Simulation summary

Co$_3$RuY$_2$ [R$\bar{3}$m, no. 166] | N12 | DOS near E$_F$ (about ±0.2 eV) 1.180 states/eV per atom | near-E$_F$ spin polarization -25.30 % | maximum site-projected spin moment 0.556 μB